{"formula": "Au2NiSc3", "sg": "No. 123", "xc": "LDA", "density of states within about 0.2 eV of the Fermi level [states/eV per atom]": 0.809}
{"formula": "MoPd4", "sg": "R-3m", "xc": "PBEsol+SOC", "density of states within about 0.2 eV of the Fermi level [states/eV per atom]": 1.307}
{"formula": "MnSeF", "sg": "No. 156", "xc": "rVV10", "density of states within about 0.2 eV of the Fermi level [states/eV per atom]": 0.375, "mean Fermi velocity [10⁵ m/s]": 2.817, "spin polarisation near the Fermi level [%]": 99.74, "largest spin moment on one atom [μB]": 3.787}
{"formula": "Sn5Mg", "sg": "No. 189", "xc": "PBEsol", "density of states within about 0.2 eV of the Fermi level [states/eV per atom]": 0.494}
{"formula": "Sr2AgMg", "sg": "Amm2", "xc": "MS-PBEl", "density of states within about 0.2 eV of the Fermi level [states/eV per atom]": 0.753, "mean Fermi velocity [10⁵ m/s]": 4.546}
{"formula": "PbGe3C2", "sg": "No. 156", "case": "P = 5 GPa", "xc": "HSE06", "remark": "doubtful", "density of states within about 0.2 eV of the Fermi level [states/eV per atom]": 0.118}
{"formula": "LaGe5", "sg": "No. 71", "case": "biaxial ε_∥ = +2.25%, (100) plane", "xc": "vdW-DF3-opt1", "density of states within about 0.2 eV of the Fermi level [states/eV per atom]": 0.439, "energy relative to the unstrained cell [meV/atom]": 8.760, "mean in-plane stress, positive in tension [GPa]": 3.017}
{"formula": "Ga2Se2Te", "sg": "No. 71", "case": "constrained to the Sc2Se2Te lattice", "xc": "HSE06", "density of states within about 0.2 eV of the Fermi level [states/eV per atom]": 0.237}
{"formula": "CuIr2Sc4", "sg": "No. 166", "xc": "PBEsol", "density of states within about 0.2 eV of the Fermi level [states/eV per atom]": 0.663, "shear modulus (Hill average) [GPa]": 43.48, "Young's modulus (Hill average) [GPa]": 116.7, "elastic constant C11 [GPa]": 177.8, "elastic constant C12 [GPa]": 99.54, "elastic constant C13 [GPa]": 94.54}
{"formula": "Pd2Ta", "sg": "No. 139", "xc": "HSE06", "density of states within about 0.2 eV of the Fermi level [states/eV per atom]": 0.318, "mean Fermi velocity [10⁵ m/s]": 5.894, "shear modulus (Hill average) [GPa]": 72.42, "Young's modulus (Hill average) [GPa]": 196.4, "elastic constant C11 [GPa]": 279.5, "elastic constant C12 [GPa]": 244.1}
{"formula": "manganese gallium sulfide", "sg": "No. 164", "xc": "rVV10", "remark": "not the ground state", "density of states within about 0.2 eV of the Fermi level [states/eV per atom]": 0.185, "spin polarisation near the Fermi level [%]": 43.53, "largest spin moment on one atom [μB]": 4.270}
{"formula": "NiRu2W", "sg": "No. 139", "xc": "HISS", "remark": "doubtful: it relaxed to a cell whose proportions differ from the given one's by over 8%", "density of states within about 0.2 eV of the Fermi level [states/eV per atom]": 0.720, "mean Fermi velocity [10⁵ m/s]": 5.197}
{"formula": "CuTaHf2", "sg": "No. 123", "xc": "PBEsol", "density of states within about 0.2 eV of the Fermi level [states/eV per atom]": 1.009, "mean Fermi velocity [10⁵ m/s]": 3.239, "Drude plasma energy (mean over directions) [eV]": 4.561, "Drude plasma energy (in the basal plane) [eV]": 5.054, "Drude plasma energy (along c) [eV]": 3.367, "resistivity times mean free path, ρλ (mean over directions) [10⁻¹⁶ Ω m²]": 10.12}
{"formula": "CoHfGe2Si2", "sg": "No. 160", "xc": "r2SCAN", "density of states within about 0.2 eV of the Fermi level [states/eV per atom]": 0.250, "Drude plasma energy (mean over directions) [eV]": 4.129, "Drude plasma energy (in the basal plane) [eV]": 3.925, "Drude plasma energy (along c) [eV]": 4.509, "resistivity times mean free path, ρλ (mean over directions) [10⁻¹⁶ Ω m²]": 19.00, "resistivity times mean free path, ρλ (in the basal plane) [10⁻¹⁶ Ω m²]": 20.93}
{"formula": "IrClBr3", "sg": "No. 9", "xc": "rVV10", "density of states within about 0.2 eV of the Fermi level [states/eV per atom]": 1.043, "spin polarisation near the Fermi level [%]": -12.86, "largest spin moment on one atom [μB]": 0.219}
{"formula": "PdLaGe2Si", "sg": "No. 107", "case": "biaxial ε_∥ = -2%, (100) plane", "xc": "HSE06", "density of states within about 0.2 eV of the Fermi level [states/eV per atom]": 0.216, "mean in-plane stress, positive in tension [GPa]": -4.194}
{"formula": "Ni4W", "sg": "No. 87", "case": "[110] axis strained by +2.4%, remaining dimensions unchanged", "xc": "PBEsol", "density of states within about 0.2 eV of the Fermi level [states/eV per atom]": 0.943, "energy relative to the unstrained cell [meV/atom]": 7.853, "uniaxial stress, positive in tension [GPa]": 9.000}
{"formula": "Pb3GeO", "sg": "Imma", "xc": "r2SCAN", "remark": "doubtful", "density of states within about 0.2 eV of the Fermi level [states/eV per atom]": 0.214}
{"formula": "Cu3SbS4", "sg": "No. 215", "xc": "r2SCAN", "density of states within about 0.2 eV of the Fermi level [states/eV per atom]": 0.221}
{"formula": "Hg4STe3", "sg": "C2/m", "xc": "HSE06", "density of states within about 0.2 eV of the Fermi level [states/eV per atom]": 0.396}
{"formula": "Al2Mg6La", "sg": "No. 123", "xc": "LDA", "remark": "doubtful", "density of states within about 0.2 eV of the Fermi level [states/eV per atom]": 0.394}
{"formula": "iridium diboride", "sg": "No. 59", "xc": "HSE06", "density of states within about 0.2 eV of the Fermi level [states/eV per atom]": 0.211}
{"formula": "GaAg3", "sg": "No. 221", "case": "biaxial ε_∥ = +0.8%, (111) plane", "xc": "WC+SOC", "density of states within about 0.2 eV of the Fermi level [states/eV per atom]": 0.323, "mean Fermi velocity [10⁵ m/s]": 11.07}
{"formula": "Nb5Mo3", "sg": "P4/mmm", "case": "at 3 GPa", "xc": "PBEsol", "density of states within about 0.2 eV of the Fermi level [states/eV per atom]": 0.708}
{"formula": "NiVAs", "sg": "No. 189", "xc": "HSE06", "remark": "doubtful: the average over energy may be far from the value at the Fermi level itself, and can even change the other way", "density of states within about 0.2 eV of the Fermi level [states/eV per atom]": 0.440}
{"formula": "AgNi5", "sg": "No. 123", "case": "constrained to the Pd5Ag lattice", "xc": "r2SCAN+SOC", "remark": "doubtful: a control may not isolate what it is meant to, or may not be quite as described", "density of states within about 0.2 eV of the Fermi level [states/eV per atom]": 1.057, "largest spin moment on one atom [μB]": 0.824, "largest orbital moment on one atom, in size [μB]": 0.067}
{"formula": "La2MgZnN", "sg": "P4/mmm", "case": "at 1.5 GPa", "xc": "HISS", "density of states within about 0.2 eV of the Fermi level [states/eV per atom]": 0.539}
{"formula": "SnAuNi", "sg": "No. 139", "xc": "HISS+SOC", "density of states within about 0.2 eV of the Fermi level [states/eV per atom]": 0.401}
{"formula": "SnIn2Hf", "sg": "No. 119", "xc": "r2SCAN+SOC", "density of states within about 0.2 eV of the Fermi level [states/eV per atom]": 0.346, "mean Fermi velocity [10⁵ m/s]": 5.692}
{"formula": "Hg4SeTe3", "sg": "No. 166", "xc": "OFR2", "remark": "doubtful", "density of states within about 0.2 eV of the Fermi level [states/eV per atom]": 0.527}
{"formula": "CaIrRh", "sg": "Imma", "case": "on the lattice of SrIrRh", "xc": "r2SCAN", "density of states within about 0.2 eV of the Fermi level [states/eV per atom]": 0.932, "Drude plasma energy (mean over directions) [eV]": 4.052, "resistivity times mean free path, ρλ (mean over directions) [10⁻¹⁶ Ω m²]": 12.98}
{"formula": "NiYGe", "sg": "No. 129", "xc": "PBEsol", "density of states within about 0.2 eV of the Fermi level [states/eV per atom]": 0.932, "shear modulus (Hill average) [GPa]": 50.32, "Young's modulus (Hill average) [GPa]": 129.3, "elastic constant C11 [GPa]": 171.2, "elastic constant C12 [GPa]": 58.21, "elastic constant C13 [GPa]": 71.14}